[BLYP] Ti₄CN₃ in Pm3̄m: density of states within about 0.2 eV of the Fermi energy = 0.416 states/eV per atom
[r²SCAN] AlB2-type ScB2 in P6/mmm: density of states within about 0.2 eV of the Fermi energy = 0.281 states/eV per atom, mean Fermi speed = 6.317 10⁵ m/s
[GGA-PBEsol] TiSTe, sheet: density of states within about 0.2 eV of the Fermi energy = 0.309 states/eV per atom
[AM05] HfTaMoSi₆ in P2, +3.6% biaxial strain in the (100) plane, other dimensions held: density of states within about 0.2 eV of the Fermi energy = 0.321 states/eV per atom
[GGA-PBE] hcp Al in P63/mmc, -1.6% biaxial strain in the (0001) plane: density of states within about 0.2 eV of the Fermi energy = 0.420 states/eV per atom, half-trace of the in-plane stress tensor (compression negative) = -2.812 GPa
[GGA-PBEsol] PtNiGeSi in Pmn2₁, +3% uniaxial strain along [010], other dimensions held: density of states within about 0.2 eV of the Fermi energy = 0.299 states/eV per atom, total energy per atom referenced to zero strain = 8.396 meV per atom, uniaxial stress (+ tensile, − compressive) = 6.423 GPa
[GGA-PBE] Nb4CN3 in P-3m1, +1.5% uniaxial strain along [0001]: density of states within about 0.2 eV of the Fermi energy = 0.350 states/eV per atom
[PBE+rVV10L] Co in Fd-3m: density of states within about 0.2 eV of the Fermi energy = 1.152 states/eV per atom, electron spin polarization in an energy window around EF = -74.71 %, maximum atom-resolved spin moment = 1.815 μB [measured: Co (P63/mmc): ordered moment = 1.72 μB (for Co, 0 K, neutron diffraction)]
[DFT-LDA] Sn3Si in P3m1 (remark: doubtful): density of states within about 0.2 eV of the Fermi energy = 0.145 states/eV per atom
[GGA-PBEsol] LiTaSe₃ in R3̄c (remark: doubtful): density of states within about 0.2 eV of the Fermi energy = 0.118 states/eV per atom
[PBE+D3] NaIn in Pmmn: density of states within about 0.2 eV of the Fermi energy = 0.368 states/eV per atom
[DFT-LDA] Pt₂Pd₂GeSi₃ in Pm, -2.25% uniaxial strain along [010]: density of states within about 0.2 eV of the Fermi energy = 0.287 states/eV per atom
[PBE+D3(BJ)] CuYTe2 in P-4m2 (remark: doubtful): density of states within about 0.2 eV of the Fermi energy = 0.043 states/eV per atom
[DFT-LDA] NbMoN₂ in P6₃/mmc: density of states within about 0.2 eV of the Fermi energy = 0.311 states/eV per atom
[r²SCAN] TaNbC₂ in R3̄m: density of states within about 0.2 eV of the Fermi energy = 0.318 states/eV per atom, mean Fermi speed = 7.915 10⁵ m/s
[PW91] PbZrTe₃ in P6₃/mmc (remark: doubtful): density of states within about 0.2 eV of the Fermi energy = 0.433 states/eV per atom
[revPBE] Cu2F3 in R-3c: density of states within about 0.2 eV of the Fermi energy = 0.839 states/eV per atom, electron spin polarization in an energy window around EF = -99.71 %, maximum atom-resolved spin moment = 0.419 μB
[GGA-PBE] Ta2NbSi6 in C222, on the lattice of Ta2NbGe6: density of states within about 0.2 eV of the Fermi energy = 0.377 states/eV per atom
[rev-vdW-DF2] ZrTaNbN₃ in Imm2, +1% uniaxial strain along [100], other dimensions held: density of states within about 0.2 eV of the Fermi energy = 0.381 states/eV per atom
[LAK] HfMoS₅ in I4mm, on the lattice of VMoS5: density of states within about 0.2 eV of the Fermi energy = 0.437 states/eV per atom
[PW91] In₂BAsBi₂ in P3m1, at 2 GPa: density of states within about 0.2 eV of the Fermi energy = 0.183 states/eV per atom
[LAK] SnPb₄Ge₅ in I4̄: density of states within about 0.2 eV of the Fermi energy = 0.117 states/eV per atom
[PW91] Cs₂PbBrI₅ in I4mm: density of states within about 0.2 eV of the Fermi energy = 0.323 states/eV per atom
[AM05] fcc yttrium(III) hydride: density of states within about 0.2 eV of the Fermi energy = 0.097 states/eV per atom